crystal; space group; case; functional; remark; ω_max(Γ) [1/cm]
antiperovskite Ba3SnO; Pm-3m; -1.5% uniaxial strain along [001]; WC; without LO-TO splitting; 206
HfRuBr6; P-31m; -; rev-vdW-DF2; without LO-TO splitting; 246
YSc2As3; I4/mmm; -; PET-OMAD-S (machine-learned potential); without LO-TO splitting; 233
As2TeSeBr2; Pm; -; rVV10; without LO-TO splitting; 221
UPTe; P4/nmm; -; DFT (PBEsol); without LO-TO splitting; 305
Fe2Al3; P-3m1; -; MACE-MPA-0 (machine-learned potential); "not the ground state; without LO-TO splitting"; 342
Fr3CuAg2Bi2; C2/m; -; PET-MAD-S 1.6 (machine-learned potential); without LO-TO splitting; 211
InAl11O17; P63/mmc; +2% biaxial strain in the (10-10) plane; DFT (PBEsol); without LO-TO splitting; 939
FeIn3; P42/mnm; -; SevenNet-0 (machine-learned potential); "doubtful: it relaxed to a cell whose proportions differ from the given one's by over 8%; without LO-TO splitting"; 271
YSc2Pb4; Immm; -; HSE06 hybrid DFT; without LO-TO splitting; 236
Al7P2NSb4; R3m; -; PET-OMat-S (machine-learned potential); without LO-TO splitting; 677
Cu2MnGeSe4; I-42m; -; DFT (PBEsol); without LO-TO splitting; 248
Co2AgCu3; P4/mmm; -; PET-OMat-S (machine-learned potential); without LO-TO splitting; 257
La6Al2O; Fm-3m; -; r2SCAN meta-GGA; without LO-TO splitting; 272
ordered Cs0.5K0.5ZnAs; P-3m1; -; DFT (PBEsol); without LO-TO splitting; 238
NaAuSe; Cmme; -; r2SCAN meta-GGA; without LO-TO splitting; 238